Computed values

r2SCAN run on Ba5Zn2Ga3Pb (P-6m2) finished: mass per unit volume = 5.84 g/cm³, ΔE vs. competing phases = 13 meV atom⁻¹, crystal binding energy relative to isolated atoms = 2.73 eV atom⁻¹, electronic DOS g(E_F) = 0.17 per eV per atom
HSE06 run on Li10Ti2Si3O15 (#36) finished: calculated energy gap = 5.46 eV